1. ScCo2Si2 in I4/mmm: r2SCAN dν/dP of the highest-wavenumber mode 5.3 cm-1/GPa, mode Grüneisen parameter of the highest-frequency phonon 1.85, min. Grüneisen γ (modes ≥ 50 cm-1) 0.96, bulk modulus B 171 GPa
2. AlF3 (aluminium trifluoride) in Im-3, no. 204: r2SCAN static relative permittivity 4.7 [experimental value: AlF3 (R-3c): static permittivity = 6]
3. Aurivillius-phase W2Bi2O9 in Pbcn, no. 60: r2SCAN dNN(W–O) 1.77 angstrom, dNN(Bi–O) 2.18 angstrom
4. GaCuGeTe4 in I-4, no. 82: r2SCAN+rVV10 calculated smallest direct gap 0.79 eV, calculated Eg (with SOC) 0.16 eV